First-principles data

Calculations on the band of the Si-O stretch of OH bonded to Hf and Si (one mode per cell) at the reacting site before the step (O)2HfCl2* + H2O → (O)2HfCl(OH)* + HCl (earlier: HfCl4 binds at O-H and loses Cl as HCl, then the grafted group loses Cl as HCl to another O-H) on amorphous SiO2 surface with 4.1 OH groups per nm² (1.5 nm² cell) with PBEsol (remark: not checked against measurements; one small patch, and a learned potential made the glass; rough, from few k-points) yield an IR band intensity per simulation cell (sum over both field directions parallel to the surface) of 360 km/mol.